DFT results

## CaCuBi (space group P6<sub>3</sub>mc)
r²SCAN results
remark: doubtful: it relaxed to a cell whose proportions differ from the given one's by over 8%; without LO-TO splitting
top optical phonon: 212 cm-1

## YIr<sub>2</sub>GaSi (space group P4/nmm)
PET-OMat-S (machine-learned potential) results
remark: without LO-TO splitting
top optical phonon: 464 cm-1

## NiCu<sub>6</sub> (space group C2/m)
MACE-MPA-0 (machine-learned potential) results
remark: without LO-TO splitting
top optical phonon: 238 cm-1

## Hf<sub>2</sub>TiCrN<sub>4</sub> (space group I-4m2)
PBEsol results
remark: without LO-TO splitting
top optical phonon: 564 cm-1

## CaCu<sub>2</sub>In (space group Pmma)
PET-OMat-S (machine-learned potential) results
remark: without LO-TO splitting
top optical phonon: 218 cm-1

## La<sub>3</sub>RhSe<sub>2</sub> (space group I4/mmm)
PBEsol results
remark: without LO-TO splitting
top optical phonon: 175 cm-1

## Ni<sub>8</sub>Cu<sub>3</sub> (space group C2/m)
PBEsol results
remark: without LO-TO splitting
top optical phonon: 291 cm-1

## Cr<sub>2</sub>WMoN<sub>4</sub> (space group P-6m2)
r²SCAN results
remark: without LO-TO splitting
top optical phonon: 627 cm-1

## Hf<sub>5</sub>MnFe<sub>4</sub> (space group P4/mmm)
MACE-MPA-0 (machine-learned potential) results
remark: without LO-TO splitting
top optical phonon: 258 cm-1

## Ti<sub>2</sub>V<sub>4</sub>W<sub>3</sub> (space group P-3m1)
PBEsol results
remark: without LO-TO splitting
top optical phonon: 270 cm-1

## Nb4W5Mo (space group P4/mmm)
SevenNet-l3i5 (machine-learned potential) results
remark: without LO-TO splitting
top optical phonon: 208 cm-1

## Ru<sub>2</sub>NiCu (space group P4/mmm)
PBEsol results
remark: without LO-TO splitting
top optical phonon: 252 cm-1